First-principles data

substitutional P_Si at the coincidence-site interface of C54-structure TiSi2(001) with bcc-Ta(110), most stable site, one solute atom per 1.18 nm², matched at 6:15 surface cells, rotated by 10.7°, Ta strained by 1.6% and 0.2%, with a the shortest axis and c the longest; DFT (r2SCAN) (remark: an idealized interface, with no sites tried inside the Ta); shortest P-Ti distance from the solute 2.52 Å; shortest P-Ta distance from the solute 2.55 Å; shortest P-Si distance from the solute 3.19 Å; Bader charge of the P solute -1.39 e; Voronoi volume of the P solute 16.5 Å³